Calculated properties

orthorhombic TaNbAs2 [#44], +2.4% (001) biaxial strain; vdW-DF2 (remark: without LO-TO splitting); highest zone-center phonon frequency 227 cm-1
1T-TaS2; optB88-vdW; bulk modulus 50 GPa